r2SCAN+U predicts that triclinic F6NiV (space group P-1, triclinic) has an E_form of -2.8 eV/atom. r2SCAN+U gives perovskite CoF3K (space group Pm-3m, cubic) a shortest Co–F bond length of 2.03 Å and a shortest K–F bond length of 2.87 Å.